First-principles data

According to HSE06, Rb2P5N in Fmmm, no. 69 (remark: doubtful: it includes the strain energy of another functional's geometry) has an energy of mixing from RbN3 and RbP3 in the I4/mcm structure of 17.95 meV/atom.
At the PBEsol+D3(BJ) level, Rb2P3N3 in Fmmm (remark: doubtful: it includes the strain energy of another functional's geometry) shows an energy of mixing from RbN3 and RbP3 in the I4/mcm structure of 157.6 meV/atom.